Calculated properties

Crystal & Space group & System & Functional & Remark & Energy of substitution [eV] \\
\hline
RbKAuSb & P2$_{1}$/m & Rb-site Ca (Ca$_{Rb}$), 1 out of 8 & r2SCAN+D3(BJ) & doubtful & 0.6 \\
Sc$_{2}$Pd & Fd$\bar{3}$m & Sc-site Mg (Mg$_{Sc}$) (14-fold site), 1 out of 16 & PBEsol & - & 0.3 \\
dreyerite (bismuth vanadate) & - & vanadium-site W (W$_{V}$), 1 out of 6 & r²SCAN & doubtful & 2.2 \\
ordered Si$_{3.5}$Ge$_{2.5}$C & C2 & Si-site Sn (Sn$_{Si}$) (site 4 of 4), 1 out of 21 & r2SCAN+SOC & doubtful: it includes the strain energy of another functional's geometry & 0.6 \\
super-Cmcm indium antimonide & - & Sb-site Ge (Ge$_{Sb}$) (6-fold site), 1 out of 12 & PET-OMat-S (machine-learned potential) & - & 0.5 \\
CdHg5Te6 & P1 & Cu substituting for Hg (site 3 of 5), 1 in 10 & r2SCAN+D3(BJ)-ATM & - & 0.5 \\
CsPbInCl$_{6}$ & P312 & Pb-site Au (Au$_{Pb}$), 1 out of 6 & PBEsol & - & 3.2 \\
Hf$_{6}$O & C2/m & O-site S (S$_{O}$), 1 out of 4 & MACE-MPA-0 (machine-learned potential) & - & 3.8 \\
wolframite InTaO4 & P2/c & Nb substituting for In, 1 in 4 & SCAN & doubtful: it includes the strain energy of another functional's geometry & -0.5 \\
digallium pentatelluride (Ga$_{2}$Te$_{5}$) & I4/m & Ga-site Pb (Pb$_{Ga}$), 1 out of 16 & SCAN+rVV10 & doubtful: it includes the strain energy of another functional's geometry & 1.0 \\
Au$_{4}$AgCu$_{2}$Sn$_{5}$ & P3m1 & Au-site Pt (Pt$_{Au}$) (site 2 of 4), 1 out of 12 & mBEEF & doubtful: it includes the strain energy of another functional's geometry & -0.8 \\
Li$_{2}$VF$_{6}$ & P4$_{2}$/mnm & Li-site Pb (Pb$_{Li}$), 1 out of 8 & r²SCAN & - & 2.7 \\
trirutile nickel tantalate & - & Ta-site Zn (Zn$_{Ta}$), 1 out of 8 & r²SCAN & - & 9.3 \\
SrCuNiP$_{2}$ & I$\bar{4}$m2 & Ni-site Ag (Ag$_{Ni}$), 1 out of 5 & r²SCAN & - & 1.0 \\
Fe$_{2}$CoGe & F$\bar{4}$3m & Co-site Be (Be$_{Co}$), 1 out of 8 & r²SCAN & - & 0.6 \\
ordered Cd$_{0.5}$Zn$_{0.5}$S$_{0.8}$Te$_{0.2}$ & P1 & Cd-site Sb (Sb$_{Cd}$) (site 5 of 5), 1 out of 10 & PBEsol & doubtful: it relaxed to a cell whose proportions differ from the given one's by over 8% & 2.5 \\